| crystal | space group | functional | remark | energy of formation [eV per atom] |
|---|---|---|---|---|
| rhombohedral C$_{2}$BiSbO$_{6}$ | R3m, #160 | rVV10 | - | -1.32 |
| rhombohedral MoCr$_{3}$ZrHf | R3m, #160 | DFT (PBEsol) | - | -0.07 |
| trigonal Pb$_{2}$TiS$_{3}$Se$_{3}$ | P3m1, #156 | vdW-DF3-opt1 | - | -0.44 |
| Ti5Ir | P4/mmm | r2SCAN meta-GGA | - | -0.34 |
| tetragonal Rh$_{2}$WMg | P4/mmm, #123 | TM | - | -0.29 |
| tetragonal Co$_{2}$YSiAs | I4mm, #107 | mBEEF | - | -0.82 |
| tetragonal WBaS$_{4}$ | I4$_{1}$/a, #88 | vdW-DF3-opt1 | - | -1.17 |
| tetragonal Zn$_{3}$CdS$_{4}$ | P$\bar{4}$m2, #115 | WC | - | -0.77 |
| rhombohedral PtCr$_{3}$Hf$_{2}$ | R$\bar{3}$m, #166 | DFT-LDA | doubtful: it includes the strain energy of another functional's geometry | -0.33 |
| monoclinic TiHfGe$_{2}$ | P2/m, #10 | DFT (PBEsol) | - | -0.54 |
| monoclinic SnPb$_{2}$MgTeS$_{3}$ | Pm, #6 | optB86b-vdW | doubtful: it includes the strain energy of another functional's geometry | -0.73 |
| monoclinic TiSrBaSe$_{4}$ | P2$_{1}$/m, #11 | SCAN+rVV10 | doubtful: it includes the strain energy of another functional's geometry | -1.89 |
| tetragonal Mg$_{2}$GeSiP$_{4}$ | I$\bar{4}$, #82 | DFT-LDA | doubtful: it includes the strain energy of another functional's geometry | -0.37 |
| trigonal SnTi$_{2}$Sr$_{3}$O$_{9}$ | P$\bar{3}$m1, #164 | DFT-LDA | doubtful: it includes the strain energy of another functional's geometry | -3.21 |
| tetragonal InAlK$_{2}$Te$_{4}$ | I$\bar{4}$2m, #121 | BEEF-vdW | - | -0.77 |
| trigonal Si$_{4}$CGe$_{3}$ | P3m1, #156 | DFT-LDA | - | 0.29 |